Calculated properties

Formula	Case	Functional	Remark	EB(Ni 2p3/2) (EF = 0, calibrated to one experimental line) [eV]
clean (010)-oriented NiSi surface (Pnma convention, b shorter than a and c)	surface Ni atom (bonded to 5 Si, and to 2 C of the adsorbate; 0.1 Å above the adsorbate-free surface's top heavy atom) beside reacted Pt(MeCp)Me3 (split into C2H6Pt (on Ni and Si), C6H7 (on Ni and Si) and CH3 (on Si)), at a coverage of 0.89/nm²	PBEsol ΔSCF on r2SCAN+rVV10 geometries	its lab check passed, but had no case like this; the thin slab distorts; the surface is metastable, as it has a lower form; its calibration, in a metal, may not carry over; other products may be lower	852.83